Simulation summary

Calculations on the removal of one surface atom as SiF(g) on H-covered 4H-SiC(0001̄) face (H:C = 1:1 in the top layer) after 12.2 H per nm² are replaced by F (0.98 nm² surface cell) with RPBE//r²SCAN+rVV10 (remark: not checked against measurements; a rebuilt layer, which a real surface needn't reach; an upper bound; on the hexagonally stacked one of this polytype's two terraces) yield a removal energy at the easiest site found, with any ligands taken from the surface of 6.28 eV.
Calculations on the removal of one surface atom as GeH3(g) on H-terminated Ge(111) (one H per top Ge atom) with 6.4 H per nm² additionally adsorbed (1.25 nm² surface cell) with r²SCAN+rVV10 (remark: not checked against measurements; a rebuilt layer, which a real surface needn't reach; an upper bound) yield a removal energy at the easiest site found, with any ligands taken from the surface of 3.04 eV.
With rev-vdW-DF2//r²SCAN+rVV10, we obtain for the removal of one surface atom as GeCl(g) on initially bare Si0.5Ge0.5(100), with buckled dimers (p(2×2)), after adsorbing 6.5 Cl per nm² (1.23 nm² cell) (remark: not checked against measurements; an upper bound; one random arrangement of the alloy) a removal energy at the easiest site found, with any ligands taken from the surface of 4.44 eV.
With rev-vdW-DF2//r²SCAN+rVV10, we obtain for the removal of one surface atom as Pd(g) on initially bare Pd(100), after adsorbing 9.9 Cl per nm² (1.21 nm² cell) (remark: not checked against measurements; an upper bound; its electronic state is in doubt; r2SCAN+rVV10's magnetism here may be an artefact) a removal energy at the easiest site found, with any ligands taken from the surface of 4.15 eV.
With RPBE//r²SCAN+rVV10, we obtain for the removal of one surface atom as AuF2(g) on initially bare Au(100), after adsorbing 8.9 F per nm² (1.34 nm² cell) (remark: not checked against measurements; a rebuilt layer, which a real surface needn't reach; an upper bound) a removal energy at the easiest site found, with any ligands taken from the surface of 1.08 eV.
Calculations on the removal of one surface atom as H2O(g) on initially bare α-MoO3(010), after adsorbing 5.4 HBr per nm² (1.29 nm² cell) with r²SCAN+rVV10 (remark: not checked against measurements; a rebuilt layer, which a real surface needn't reach; an upper bound; the slab may be too thin) yield a removal energy at the easiest site found, with any ligands taken from the surface of 1.53 eV.
Calculations on the removal of one surface atom as Cu(g) on initially bare Cu(100), after adsorbing 3.9 S per nm² (1.01 nm² cell) with RPBE//r²SCAN+rVV10 (remark: not checked against measurements; an upper bound) yield a removal energy at the easiest site found, with any ligands taken from the surface of 3.58 eV.
Calculations on the removal of one surface atom as AsCl3(g) on initially bare GaAs(110) surface at HCl coverage of 8.9 nm⁻² (1.35 nm² surface cell) with r²SCAN+rVV10 (remark: not checked against measurements; a rebuilt layer, which a real surface needn't reach; an upper bound) yield a removal energy at the easiest site found, with any ligands taken from the surface of 5.70 eV.
Calculations on the removal of one surface atom as YF3(g) on fluorinated cubic bixbyite Y₂O₃(111) (initial bridging F density 3.1 nm⁻²) at an adsorbed HF coverage of 4.1 nm⁻² (1.94 nm² surface cell) with HSE06//r²SCAN+rVV10 (remark: not checked against measurements; a rebuilt layer, which a real surface needn't reach; an upper bound) yield a removal energy at the easiest site found, with any ligands taken from the surface of 6.01 eV.
Calculations on the removal of one surface atom as SiF4(g) on β-Si₃N₄(0001) (6.0 NH₂/nm², 6.0 NH/nm²) after uptake of 5.3 HF/nm² (1.50 nm² surface cell) with RPBE//r²SCAN+rVV10 (remark: not checked against measurements; an upper bound) yield a removal energy at the easiest site found, with any ligands taken from the surface of 4.97 eV.
With RPBE//r²SCAN+rVV10, we obtain for the removal of one surface atom as NbF5(g) on initially clean NbN(100) with 2.6 nm⁻² of N replaced, each by 3 F (0.78 nm² surface cell) (remark: not checked against measurements; an upper bound) a removal energy at the easiest site found, with any ligands taken from the surface of 2.48 eV.
Calculations on the removal of one surface atom as TaO2(g) on bare Ta(110) following oxygen adsorption, 3.3 × 10¹⁴ cm⁻² O added (0.92 nm² surface cell) with RPBE//r²SCAN+rVV10 (remark: not checked against measurements; an upper bound) yield a removal energy at the easiest site found, with any ligands taken from the surface of 8.23 eV.
Calculations on the removal of one surface atom as H2O(g) on surface obtained by adsorbing 6.8 HCl per nm² on the bare (111) face of bixbyite-structured In₂O₃ (1.78 nm² surface cell) with r²SCAN+rVV10 (remark: not checked against measurements; a rebuilt layer, which a real surface needn't reach; an upper bound) yield a removal energy at the easiest site found, with any ligands taken from the surface of 1.38 eV.
Calculations on the removal of one surface atom as NH3(g) on GaN(0001) surface precovered with 3/4 ML OH and 1/4 ML H₂O atop Ga, with 1.0 HF per nm² then adsorbed (1.05 nm² surface cell) with r²SCAN+rVV10 (remark: not checked against measurements; a rebuilt layer, which a real surface needn't reach; an upper bound; the polar slab has an unscreened field; the starting surface has a lower form) yield a removal energy at the easiest site found, with any ligands taken from the surface of 1.27 eV.
With RPBE//r²SCAN+rVV10, we obtain for the removal of one surface atom as Ag(g) on bare Ag(111) following bromine adsorption, 6.9 × 10¹⁴ cm⁻² Br added (0.86 nm² surface cell) (remark: not checked against measurements; a rebuilt layer, which a real surface needn't reach; an upper bound) a removal energy at the easiest site found, with any ligands taken from the surface of 2.24 eV.
Calculations on the removal of one surface atom as SiF4(g) on Br-capped Si(100)-(2×1) dimer surface, one Br per dimer atom, after F substitution of 5.1 Br per square nanometre (1.18 nm² surface cell) with rev-vdW-DF2//r²SCAN+rVV10 (remark: not checked against measurements; an upper bound) yield a removal energy at the easiest site found, with any ligands taken from the surface of 4.22 eV.
Calculations on the removal of one surface atom as IrBr(g) on bare Ir(100) following bromine adsorption, 10.2 × 10¹⁴ cm⁻² Br added (1.18 nm² surface cell) with r²SCAN+rVV10 (remark: not checked against measurements; an upper bound) yield a removal energy at the easiest site found, with any ligands taken from the surface of 6.89 eV.
With RPBE//r²SCAN+rVV10, we obtain for the removal of one surface atom as AlBr3(g) on initially bare α-Al2O3(1-102), after adsorbing 4.1 HBr per nm² (1.22 nm² cell) (remark: not checked against measurements; an upper bound) a removal energy at the easiest site found, with any ligands taken from the surface of 4.14 eV.
With rev-vdW-DF2//r²SCAN+rVV10, we obtain for the removal of one surface atom as Mo(g) on bare Mo(211) following bromine adsorption, 6.2 × 10¹⁴ cm⁻² Br added (0.97 nm² surface cell) (remark: not checked against measurements; an upper bound; r2SCAN+rVV10's magnetism here may be an artefact) a removal energy at the easiest site found, with any ligands taken from the surface of 7.49 eV.
Calculations on the removal of one surface atom as NF3(g) on clean (100) surface of cubic TaN after uptake of 10.4 F atoms/nm² (0.77 nm² surface cell) with rev-vdW-DF2//r²SCAN+rVV10 (remark: not checked against measurements; an upper bound; r2SCAN+rVV10's magnetism here may be an artefact; the starting surface has a lower form) yield a removal energy at the easiest site found, with any ligands taken from the surface of 13.40 eV.
Calculations on the removal of one surface atom as H2O(g) on fluorinated anatase TiO2(001), with 4.7 terminal F per nm², after adsorbing 1.6 HF per nm² (1.28 nm² cell) with RPBE//r²SCAN+rVV10 (remark: not checked against measurements; a rebuilt layer, which a real surface needn't reach; an upper bound) yield a removal energy at the easiest site found, with any ligands taken from the surface of 0.59 eV.
Calculations on the removal of one surface atom as H2O(g) on restructured a-SiO₂ with OH groups after adsorption of 1.4 HF molecules per nm² (1.45 nm² surface cell) with HSE06//r²SCAN+rVV10 (remark: not checked against measurements; a rebuilt layer, which a real surface needn't reach; an upper bound; one patch of a glass that a learned potential made) yield a removal energy at the easiest site found, with any ligands taken from the surface of 0.61 eV.
Calculations on the removal of one surface atom as Ru(g) on initially bare RuAl(110), after adsorbing 16.0 Cl per nm² (1.00 nm² cell) with r²SCAN+rVV10 (remark: not checked against measurements; a rebuilt layer, which a real surface needn't reach; an upper bound; r2SCAN+rVV10's magnetism here may be an artefact) yield a removal energy at the easiest site found, with any ligands taken from the surface of 7.27 eV.
Calculations on the removal of one surface atom as H2O(g) on rearranged form of amorphous InGaZnO4 with OH, after adsorbing 5.2 HCl per nm² (1.16 nm² cell) with rev-vdW-DF2//r²SCAN+rVV10 (remark: not checked against measurements; a rebuilt layer, which a real surface needn't reach; an upper bound; one patch of a glass that a learned potential made) yield a removal energy at the easiest site found, with any ligands taken from the surface of 0.80 eV.
Calculations on the removal of one surface atom as WOF4(g) on F/O/W(110) (7.1 F nm⁻² adsorbed after ½ ML O in threefold hollows with 2×1 order) (1.13 nm² surface cell) with r²SCAN+rVV10 (remark: not checked against measurements; a rebuilt layer, which a real surface needn't reach; an upper bound) yield a removal energy at the easiest site found, with any ligands taken from the surface of 5.36 eV.
Calculations on the removal of one surface atom as Ru(g) on bare Ru(101̄0) following bromine adsorption, 4.4 × 10¹⁴ cm⁻² Br added (0.92 nm² surface cell) with rev-vdW-DF2//r²SCAN+rVV10 (remark: not checked against measurements; an upper bound; its electronic state is in doubt; r2SCAN+rVV10's magnetism here may be an artefact) yield a removal energy at the easiest site found, with any ligands taken from the surface of 8.36 eV.
Calculations on the removal of one surface atom as TiO2(g) on rearranged bare C54-TiSi₂(001) carrying 15.3 adsorbed O per nm² (1.57 nm² surface cell) with r²SCAN+rVV10 (remark: not checked against measurements; a rebuilt layer, which a real surface needn't reach; an upper bound) yield a removal energy at the easiest site found, with any ligands taken from the surface of 8.67 eV.
With rev-vdW-DF2//r²SCAN+rVV10, we obtain for the removal of one surface atom as NbF3(g) on bare Nb(110) following fluorine adsorption, 6.5 × 10¹⁴ cm⁻² F added (0.92 nm² surface cell) (remark: not checked against measurements; an upper bound) a removal energy at the easiest site found, with any ligands taken from the surface of 7.40 eV.
With RPBE//r²SCAN+rVV10, we obtain for the removal of one surface atom as AlF3(g) on AlN(0001) at 3 F per 4 top-layer Al, in which 4.0 N atoms per nm² have each been replaced by 3 F (1.00 nm² surface cell) (remark: not checked against measurements; a rebuilt layer, which a real surface needn't reach; an upper bound; the polar slab has an unscreened field) a removal energy at the easiest site found, with any ligands taken from the surface of 1.45 eV.
Calculations on the removal of one surface atom as InF3(g) on InP(110) surface carrying 2.7 adsorbed fluorine atoms per nm², with no adsorbates beforehand (1.47 nm² surface cell) with rev-vdW-DF2//r²SCAN+rVV10 (remark: not checked against measurements; a rebuilt layer, which a real surface needn't reach; an upper bound) yield a removal energy at the easiest site found, with any ligands taken from the surface of 5.23 eV.
Calculations on the removal of one surface atom as SrCl2(g) on SrO-terminated (001) face of tetragonal SrTiO₃, bare to begin with, after each of 2.5 O per nm² is replaced by 2 Cl (1.21 nm² surface cell) with r²SCAN+rVV10 (remark: not checked against measurements; a rebuilt layer, which a real surface needn't reach; an upper bound) yield a removal energy at the easiest site found, with any ligands taken from the surface of 3.80 eV.
Calculations on the removal of one surface atom as ZrO2(g) on initially clean ZrN(100) with 9.5 nm⁻² of N replaced, each by 2 O (0.84 nm² surface cell) with RPBE//r²SCAN+rVV10 (remark: not checked against measurements; a rebuilt layer, which a real surface needn't reach; an upper bound; the slab may be too thin) yield a removal energy at the easiest site found, with any ligands taken from the surface of 7.14 eV.